## bare Cu(111), H2O adsorbed on a full inhibitor layer of trichloro(propyl)silane (bound by Si(nPr)Cl3 → SiC3H7Cl2* + Cl*; 2.0 per nm²), 1.48 nm² cell
r²SCAN+rVV10 results
remark: includes a rearrangement of the surface
shortest O–Cu distance between the molecule and the surface (O in the molecule, Cu in the surface): 2.10 Å
shortest H–Cl distance between the molecule and the surface (H in the molecule, Cl in the surface): 2.14 Å
net Bader charge of the adsorbed molecule: 0.02 e